crystal, case, functional, remark, result
amorphous SiO2 with a surface OH density of 4.1 nm⁻², "etch step (*O)2SiF2 + HBr(g) → (*O)SiBrF2 + *OH (HBr breaking the Si-O back bond; once the site has reacted with 1 HF), at the Si atom initially bonded to two F (1.57, 1.58 Å) and two O (1.60, 1.61 Å), 1.61 Å bond cleaved, 1.45 nm² surface cell", RPBE//r2SCAN+rVV10, "r2SCAN+rVV10 missed its lab check on barriers; one patch of a glass that a learned potential made; one site of one small amorphous model; the surface is metastable, as it has a lower form", "energy barrier from the adsorbed reactants to the transition state 1.34 eV; transition-state energy relative to the separated reactants 1.34 eV; backward activation energy E_a,b 1.22 eV"
"Si(100)-(2×1), OH + H on every dimer, non-alternating (all OH on the same side of the dimer row)", "reaction O-H* + O-Hf(NEtMe)3* → (O)2Hf(NEtMe)2* + HNEtMe (later ligand exchange; following O-H* + Hf(NEtMe)4 → O-Hf(NEtMe)3* + HNEtMe; the grafted Hf is bonded to one O of the surface), in-plane supercell area 1.18 nm²", HSE06-D3(BJ)//r2SCAN+rVV10, r2SCAN+rVV10 missed its lab check on barriers; may be largely strain, "E_a 0.21 eV; barrier for the back reaction of the adsorbed products 1.14 eV; maximum uphill energy along the full pathway through desorption, from any state to any later one 0.90 eV"